Task: estimate the PBEsol+D3(BJ) result for BiSnPS₆ (R3, No. 146) (remark: doubtful: it includes the strain energy of another functional's geometry).
Answer: heat of formation -0.33 eV/atom

Q: What does DFT-LDA give for the Pt-Ag-Cu-Al compound PtAgCuAl (Pmmm, No. 47)?
A: The atomic volume is 13.8 Å3/atom.

Task: estimate the PBEsol+SOC result for Re₂SSeTe₂ (R3m, No. 160).
Answer: density of states within about 0.2 eV of the Fermi energy 0.967 states/eV per atom and largest atomic spin magnetic moment 0.027 μB

Task: estimate the HSE06 hybrid DFT result for NaCl-type cadmium(II) selenide (uniaxially strained by +1.5% along [001], zero transverse strain) (remark: doubtful).
Answer: calculated VBM–CBM gap 0.32 eV
When unstrained CdSe (hexagonal, P63mc) is measured, the band gap is 1.74 eV.

Q: What does GFN1-xTB (tight binding) give for CrRu8 (I4/mmm)?
A: The shear modulus (VRH average) is 153.8 GPa, the VRH Young's modulus is 373.9 GPa, the elastic stiffness coefficient c11 is 460.4 GPa, the elastic stiffness coefficient c12 is 45.62 GPa, the elastic stiffness coefficient c13 is 151.3 GPa and the elastic stiffness coefficient c33 is 355.0 GPa.

Task: estimate the MS-PBEl result for hafnium aluminum carbide (Hf₄AlC₃) (P6₃/mmc, No. 194) (+1% equibiaxial strain in (112̄0)).
Answer: density of states within about 0.4 eV of the Fermi energy 0.218 states/eV per atom

Task: estimate the SevenNet-l3i5 (machine-learned potential) result for La3Cu4Si4 (I-43m).
Answer: aggregate compressional wave velocity V_P 4.223 km s⁻¹, aggregate shear-wave velocity V_S 1.972 km s⁻¹ and Debye temperature (elastic) 247.0 K

Task: estimate the HSE06 hybrid DFT result for CsRbCdNiF6 (F-43m) (spins alternating (001) planes).
Answer: calculated VBM–CBM gap 5.53 eV